Calculated properties

When hexagonal Ge7N12Nb3 [P63/mcm] is calculated with r2SCAN, the magnetic moment is 0.00 μB/atom.

We ran r2SCAN on tetragonal gallium(I) fluoride [P4/nmm] and found that its magnetic moment is 0.00 μB/atom.

When cubic Pd2ScZn [Fm-3m] is calculated with r2SCAN, the magnetic moment is 0.00 μB/atom.

When tetragonal NiPb15S32 [I4] is calculated with HSE06, the magnetic moment is 0.00 μB/atom.

When trigonal barium metaantimonate [P-31m] is calculated with r2SCAN, the magnetic moment is 0.00 μB/atom.

We ran r2SCAN on monoclinic La2NbO6V [P21/c] and found that its magnetic moment is 0.20 μB/atom.

We ran r2SCAN on NbMoSb [P4/nmm] and found that its magnetic moment is 0.00 μB/atom.

When orthorhombic O5Sc2Ti [Pnma] is calculated with r2SCAN, the magnetic moment is 0.00 μB/atom.

When monoclinic Br6PbPt [C2/c] is calculated with r2SCAN+rVV10, the magnetic moment is 0.00 μB/atom.

We ran r2SCAN on orthorhombic AlAsSe2Zn2 [Imm2] and found that its magnetic moment is 0.00 μB/atom.

We ran r2SCAN+rVV10 on cubic As4Th3 [I-43d] and found that its magnetic moment is 0.00 μB/atom.

We ran r2SCAN on trigonal AuC32Cl6SSc8Zr28 [P3m1] and found that its magnetic moment is 0.00 μB/atom.

We ran r2SCAN on hexagonal NSc2Zr [P63/mmc] and found that its magnetic moment is 0.00 μB/atom.

When monoclinic C5Hf2Nb4Ti [C2/m] is calculated with r2SCAN, the magnetic moment is 0.00 μB/atom.

When pyrite-type N2Sn is calculated with r2SCAN+rVV10, the magnetic moment is 0.00 μB/atom.

When cubic K7Nb8O24 [Pm-3m] is calculated with r2SCAN, the magnetic moment is 0.00 μB/atom.

When tetragonal AcGa3Pt [I4mm] is calculated with r2SCAN, the magnetic moment is 0.00 μB/atom.

When MnSc2Mo2O12 [Pbcn] is calculated with r2SCAN (remark: the magnetic order is undecided), the magnetic moment is 0.06 μB/atom.

When trigonal LiNi5Sn3 [P3m1] is calculated with r2SCAN, the magnetic moment is 0.00 μB/atom.

When monoclinic Co3Ni2Pt [C2] is calculated with r2SCAN, the magnetic moment is 1.26 μB/atom.

We ran r2SCAN on cubic Ni3Rh [Pm-3m] and found that its magnetic moment is 0.88 μB/atom.

When tetragonal Gd5IrTe4 [I4/m] is calculated with r2SCAN+rVV10, the magnetic moment is 0.00 μB/atom.

We ran r2SCAN on rhombohedral B2InLuO6 [R-3] and found that its magnetic moment is 0.00 μB/atom.

We ran r2SCAN on hexagonal Hf3N32Si21 [P-6] and found that its magnetic moment is 0.00 μB/atom.